Calculated properties

| Crystal | Symmetry | Case | Theory | Remark | Result |
|---|---|---|---|---|---|
| monoclinic HfO2 | P21/c | Sn on Hf's site next to Sr on Hf's site | HSE06 | the host may rearrange around Sn_Hf–Sr_Hf(0) | net spin moment (charge 0) 0 μB |
| ordered Hf0.5Zr0.5O2 | #7 | vacancy–vacancy complex (V_O–V_Hf), an ordered alloy | HSE06 | v_Hf–v_O(-4) may not be converged | net spin moment (charge -4) 0 μB |
| hexagonal GaN | - | F–Cd complex (F_i–Cd_Ga) | HSE06 | Cd_Ga–F_i can rearrange into a lower defect; another spin is within 0.1 eV | net spin moment (charge 0) 0 μB |
| α-Al2O3 | - | Hf–F complex (Hf_Al–F_O) | HSE06 | some electrons of F_O–Hf_Al(-3) may be the host's own | net spin moment (charge -3) 1 μB |